[PET-OMAD-S (machine-learned potential)] Ir₂HgGa (Pm3̄m): incompressibility = 207 GPa
[EAM (force field)] Fe2Pd3Ni3 (Pm): incompressibility = 151 GPa
[MACE-MPA-0+D3(BJ) (machine-learned potential)] NaCaSbCl₆ (P312): incompressibility = 21 GPa
[MACE-MPA-0 (machine-learned potential)] ZrCu₂Pb (P6₃/mmc): incompressibility = 105 GPa
[MACE-MPA-0 (machine-learned potential)] Cr₂Mo₅ (C2/m): incompressibility = 283 GPa
[MACE-MPA-0 (machine-learned potential)] YTeSe₂O (P4/nmm): incompressibility = 51 GPa
[MACE-MPA-0 (machine-learned potential)] FeIr₄In₃ (P4/mmm): incompressibility = 193 GPa
[MACE-MPA-0 (machine-learned potential)] Cr5Ru3 (Cmmm): incompressibility = 182 GPa
[GGA-PBEsol] LuHgPb (P63/mmc): incompressibility = 64 GPa
[r2SCAN meta-GGA] Ti₅Ru₃ (P4/mmm): incompressibility = 188 GPa
[PET-OMat-S (machine-learned potential)] Y₂BiSe (Fd3̄m): incompressibility = 64 GPa
[MACE-MPA-0 (machine-learned potential)] LaPtAs (I4₁md): incompressibility = 97 GPa
[PET-OMat-S (machine-learned potential)] PdNi₃ (I4/mmm): incompressibility = 188 GPa
[SOGGA] Ba₄SrPbN₂Bi₂ (Cmmm): incompressibility = 44 GPa
[PET-OMat-S (machine-learned potential)] MoTiSiC₃ (P3m1) (remark: doubtful: the cell is unstable against strain in DFT): incompressibility = 186 GPa
[MACE-MPA-0 (machine-learned potential)] Ni₆In₂BiSb (P6̄m2): incompressibility = 107 GPa
[GGA-PBEsol] Fe6PtPd (Fm-3m): incompressibility = 178 GPa
[PET-OMat-S (machine-learned potential)] HfTaGe (I4/mmm): incompressibility = 158 GPa
[GGA-PBEsol] PdCo₂PtGe₂ (P3m1): incompressibility = 184 GPa
[EAM (force field)] Pt₃Pd₇ (Amm2): incompressibility = 223 GPa
[MACE-MPA-0 (machine-learned potential)] Pd₇Cu₂ (C2/m): incompressibility = 144 GPa
[r2SCAN meta-GGA] EuLi₄P₃ (P4/mmm): incompressibility = 46 GPa
[PET-OMat-S (machine-learned potential)] W₃Ta₂TiAl₂ (Pm): incompressibility = 192 GPa
[MACE-MPA-0 (machine-learned potential)] Hf₂ZrO (Cc): incompressibility = 163 GPa
[PET-OMAD-S (machine-learned potential)] ZnHg₆Te₇ (R3m): incompressibility = 41 GPa
[GGA-PBEsol] LaCoAl₆ (P4/mmm), on the lattice of LaCoGa6: incompressibility = 107 GPa
[GGA-PBEsol] Ni₃Tl₂SeS (R3m): incompressibility = 73 GPa
[MACE-MPA-0 (machine-learned potential)] Hf₂V₂C₃ (C2/m): incompressibility = 207 GPa
[MACE-MPA-0 (machine-learned potential)] NiIn5 (Pmma): incompressibility = 48 GPa
[DFT-LDA] Pt₄CoNi₅ (P4/mmm): incompressibility = 263 GPa
[rigid-ion Morse (force field)] ZnZrO₃ (Pnma): incompressibility = 117 GPa
[HSE06 hybrid DFT] CaZn (Pm3̄m): incompressibility = 32 GPa